r²SCAN+rVV10 gives rhombohedral BaGa2I6 (R3) a ρ of 4.41 g/cm^3, an energy relative to competing phases of 5 meV per atom and an atomization energy per atom of 2.92 eV/atom.